Computed values

With LAK, we obtain for Sc2Se3 (#71) (-0.5% uniaxial strain along [010]) a volume of 25.3 Å³ per atom.

With r2SCAN, we obtain for AgCd2Fe (#123) (+1% biaxial strain in the (001) plane) a volume of 17.5 Å³ per atom.

With PBEsol, we obtain for Ga3P2As (I-4m2) a volume of 20.9 Å³ per atom.

Calculations on Sc2Se2Te (#71) with PBEsol (remark: doubtful) yield a static dielectric constant κ of 24.8.

With r2SCAN, we obtain for IrMoZrTi (#216) a formation energy per atom of -0.58 eV/atom.

Calculations on bcc Ta with r2SCAN yield an average DOS within approximately ±0.2 eV of the Fermi level of 1.276 states/eV per atom, an average band velocity magnitude at EF of 6.140 10⁵ m/s, an unscreened plasma energy averaged over polarisation directions of 8.874 eV and a direction-averaged ρλ of 4.316 10⁻¹⁶ Ω m². Experiment gives Ta (Im-3m) a plasma energy of 6.2 eV.

Calculations on PtMnF6 (#148) (+3% uniaxial strain along [11-20], other dimensions held) with PBEsol yield a highest Γ-point phonon frequency of the simulation cell of 545.5 1/cm, a maximum local spin moment of 3.902 Bohr magnetons, a ΔE vs. the undeformed cell of 1.744 meV atom⁻¹ and a uniaxial stress (tension positive) of 1.352 GPa.

Calculations on SnPb2Se2Te (#164) (+1.5% biaxial strain in the (10-10) plane) with SevenNet-0 (machine-learned potential) (remark: without LO-TO splitting) yield a top zone-centre optical mode of 138 1/cm.

Calculations on B3PAsSb (#8) with PBEsol (remark: without LO-TO splitting) yield a top zone-centre optical mode of 763 1/cm.

Calculations on SrAg6F8 (R-3) (+3% uniaxial strain along [1-100], other dimensions held) with PBEsol (remark: without LO-TO splitting) yield a top zone-centre optical mode of 343 1/cm.

With HSE12s, we obtain for IrLu (#194) (-2.4% uniaxial strain along [0001]) (remark: doubtful) a ΔE vs. the undeformed cell of 3.196 meV atom⁻¹.

With MACE-MPA-0+D3(BJ) (machine-learned potential), we obtain for Zn2Si2PAs3 (#5) a volume of 20.8 Å³ per atom.